Simulation summary

Within DFT (PBEsol), Sc2O3 (scandium sesquioxide) (Pbca) ((100) in-plane biaxial strain of +2.4%) (remark: doubtful) is found to have a hole mass (harmonic mean over directions) of 1.378 m_e. C5N4 (R3c) (+2.25% shear, axes [1-100] and [11-20]) was studied in rev-vdW-DF2 (remark: doubtful), where its hole mass (harmonic mean over directions) equals 2.929 m_e.